Formula & Symmetry & Theory & Remark & Energy of mixing from TaSn2 and TaAl2 in the I4/mcm structure [meV/atom] \\
\hline
TaAlSn & Imma & HSE06 hybrid DFT & doubtful: the cell and its end members may not have kept one structure & 26.70 \\